Simulation summary

We ran r²SCAN on a neutral Al-site vacancy (VAl) (12-fold site) in Ca2PdCuAl4 (space group #38) (32-site supercell) and found that its mean outward relaxation of the nearest neighbours around the defect is 0.000 Å and its largest atomic shift in the host crystal is 0.157 Å.
When a (010) slab of CuBiS2 (space group #43) (film 9.7 angstroms in thickness) is calculated with HSE06 (remark: doubtful: the cells may differ in a second way, such as a distortion that only some of them made, so their differences needn't come from the stated change), the ionization energy is 5.28 eV.